amorphous InGaZnO4 of low density (5.53 g/cm³), O atom (neighbours Ga at 1.83 Å (which has 4 O), Ga at 1.85 Å (4 O), Zn at 2.06 Å (4 O)), defect-free, quenched sample 8, 1 eV broadening, energy scale calibrated to ZnO's measured peak
functional: r²SCAN with half a core hole
remark: such values missed their lab check; a learned potential made the glass
rising-edge energy at 0.25 Mb in the O K-edge absorption spectrum: 532.58 eV
center of gravity of the O K-edge absorption from 528 to 548 eV: 539.16 eV
X-ray absorption peak energy Ep (O K edge, 1st of 4 peaks): 535.1 eV
position of the 2nd of 4 oxygen K-edge absorption peaks: 537.6 eV
energy position of peak 3 of 4 in the O K-edge absorption spectrum: 542.7 eV
O K-edge XAS peak position (4th of 4 peaks): 546.0 eV

amorphous oxide of Ga and Zn in the atomic ratio 2:1, O atom (neighbours Ga at 1.84 Å (which has 4 O), Zn at 1.92 Å (5 O), Zn at 2.02 Å (4 O), Zn at 2.18 Å (4 O)), no defects, quench #6, broadening = 1 eV, energy calibrated to expt. ZnO peak
functional: r²SCAN with half a core hole
remark: such values missed their lab check; a learned potential made the glass
rising-edge energy at 0.25 Mb in the O K-edge absorption spectrum: 532.35 eV
center of gravity of the O K-edge absorption from 528 to 548 eV: 539.35 eV
X-ray absorption peak energy Ep (O K edge, 1st of 4 peaks): 534.6 eV
position of the 2nd of 4 oxygen K-edge absorption peaks: 538.4 eV
energy position of peak 3 of 4 in the O K-edge absorption spectrum: 541.9 eV
O K-edge XAS peak position (4th of 4 peaks): 545.0 eV

amorphous oxide of In and Ga in the atomic ratio 1:5, mean spectrum of 8 random O atoms, no defects, quench #7, broadening = 1 eV, energy calibrated to expt. ZnO peak
functional: r²SCAN with a full core hole
remark: such values missed their lab check; a learned potential made the glass
rising-edge energy at 0.25 Mb in the O K-edge absorption spectrum: 532.47 eV
center of gravity of the O K-edge absorption from 528 to 548 eV: 538.96 eV
X-ray absorption peak energy Ep (O K edge, 1st of 2 peaks): 534.7 eV
position of the 2nd of 2 oxygen K-edge absorption peaks: 538.0 eV

amorphous oxide of In and Zn in the atomic ratio 1:3, O atom (neighbours Zn at 1.93 Å (which has 4 O), Zn at 1.94 Å (4 O), Zn at 1.94 Å (4 O), In at 2.26 Å (6 O)), no defects, quench #5, broadening = 1 eV, energy calibrated to expt. ZnO peak
functional: LAK with a full core hole on r²SCAN geometries
remark: such values missed their lab check; a learned potential made the glass
rising-edge energy at 0.25 Mb in the O K-edge absorption spectrum: 531.90 eV
center of gravity of the O K-edge absorption from 528 to 548 eV: 538.75 eV
X-ray absorption peak energy Ep (O K edge, 1st of 3 peaks): 533.3 eV
position of the 2nd of 3 oxygen K-edge absorption peaks: 538.2 eV
energy position of peak 3 of 3 in the O K-edge absorption spectrum: 541.6 eV

amorphous Ga2O3, O atom (of those within 4 Å) whose 1s level changes most at an O vacancy (charge 0)
functional: r²SCAN with a full core hole
remark: such values missed their lab check; a learned potential made the glass; some sites include a lasting rearrangement of the glass
photon energy at which the O K-edge absorption cross-section rises to 0.25 Mb (mean of 33 sites, 1 eV broadening, calibrated on the experimental ZnO peak): 532.54 eV
lowest site-resolved O K-edge NEXAFS onset (33 sites, threshold of 0.25 Mb, spectra broadened by 1 eV and calibrated to the experimental peak of ZnO): 531.52 eV
max E_onset of the O K edge (33 sites, σ_abs = 0.25 Mb, broadening 1 eV, aligned to exp. ZnO peak): 533.29 eV
O K-edge onset std. dev. (1σ, 33 sites): 0.44 eV
⟨E_onset⟩ of the O K edge (mean of 28 sites coordinated to 3 Ga, σ_abs = 0.25 Mb, broadening 1 eV, aligned to exp. ZnO peak): 532.60 eV

amorphous oxide of Ga and Zn in the atomic ratio 1:2, mean spectrum of 8 random O atoms, no defects, quench #6, broadening = 1 eV, energy calibrated to expt. ZnO peak
functional: LAK with a full core hole on r²SCAN geometries
remark: such values missed their lab check; a learned potential made the glass
rising-edge energy at 0.25 Mb in the O K-edge absorption spectrum: 532.27 eV
center of gravity of the O K-edge absorption from 528 to 548 eV: 538.55 eV
energy position E_max of the only O K-edge XAS maximum: 535.0 eV

amorphous oxide of In and Zn in the atomic ratio 2:1, O atom (neighbours In at 2.00 Å (which has 4 O), In at 2.12 Å (6 O), In at 2.16 Å (6 O); 2.0 Å from the defect) at an O vacancy (charge +2; the missing O was bonded to 3 In and 1 Zn; nearest metals In at 2.0 Å, Zn at 2.4 Å, In at 2.5 Å, In at 2.6 Å and Zn at 3.2 Å), smeared by 1 eV, energy axis anchored to the peak position measured for ZnO
functional: LAK with a full core hole on r²SCAN geometries
remark: such values missed their lab check; a learned potential made the glass
rising-edge energy at 0.25 Mb in the O K-edge absorption spectrum: 530.77 eV
center of gravity of the O K-edge absorption from 528 to 548 eV: 538.17 eV
X-ray absorption peak energy Ep (O K edge, 1st of 3 peaks): 533.4 eV
position of the 2nd of 3 oxygen K-edge absorption peaks: 536.6 eV
energy position of peak 3 of 3 in the O K-edge absorption spectrum: 538.6 eV

amorphous oxide of Ga and Zn in the atomic ratio 1:1, mean spectrum of 8 random O atoms, no defects, quench #5, broadening = 1 eV, energy calibrated to expt. ZnO peak
functional: r²SCAN with a full core hole
remark: such values missed their lab check; a learned potential made the glass
rising-edge energy at 0.25 Mb in the O K-edge absorption spectrum: 532.46 eV
center of gravity of the O K-edge absorption from 528 to 548 eV: 538.77 eV
energy position E_max of the only O K-edge XAS maximum: 535.3 eV

amorphous In-Ga-Zn-O (In:Ga:Zn = 1:3:6), O atom (of a hydroxyl; neighbours Zn at 1.99 Å (which has 4 O), Zn at 2.01 Å (4 O), Zn at 2.04 Å (4 O); H at 0.971 Å; 0.97 Å from the defect) at interstitial H (charge +1; as a hydroxyl; nearest metals Zn at 2.5 Å, Zn at 2.5 Å, Zn at 2.6 Å, Ga at 3.1 Å and In at 3.6 Å), smeared by 1 eV, energy axis anchored to the peak position measured for ZnO
functional: r²SCAN with half a core hole
remark: such values missed their lab check; a learned potential made the glass; includes a lasting rearrangement of the glass
rising-edge energy at 0.25 Mb in the O K-edge absorption spectrum: 534.18 eV
center of gravity of the O K-edge absorption from 528 to 548 eV: 540.42 eV
energy position E_max of the only O K-edge XAS maximum: 538.3 eV